At the DFT-LDA level, a bilayer of MoSiGeN4 (N-Si-N-Mo-N-Ge-N from the bottom) in AbBcBbA AcCbCcA stacking (sites lettered from the bottom, anions in capitals) (remark: not checked against measurements) shows an energy relative to AbBcBbA BaAcAaB stacking of 68.61 meV per unit cell, an interlayer spacing between the facing atomic planes of 3.563 Å and an electrostatic potential step (vacuum above minus below) of -1030.6 mV.